KAuPaTe3 (Cmcm) by r2SCAN+rVV10 -> nearest-neighbour bond length d(Au–Te) 2.75 Å, nearest-neighbour bond length d(Pa–Te) 3.10 Å, nearest-neighbour bond length d(K–Te) 3.54 Å
Li2ErSbS4 (P2/m) by r2SCAN (remark: 4f levels left out) -> convex hull distance ΔE_hull 30 meV/atom, crystallographic density Dx 4.43 g/cm³, ΔEf with SOC -1.424 eV atom⁻¹
Ti3Nb2Ge3 (P63/mcm) by r2SCAN -> ΔEf -0.64 eV atom⁻¹
Tl3USb3S8 (R-3m) by r2SCAN+rVV10 shifted to the HSE06 gap -> RI (long-wavelength limit) 3.40, ion-clamped dielectric constant 11.6, optical constant n at 589 nm 4.14, double refraction at long wavelengths 0.085, 589 nm birefringence 0.107, direct-transition absorption onset at α = 1 × 10⁴ cm⁻¹ 1.30 eV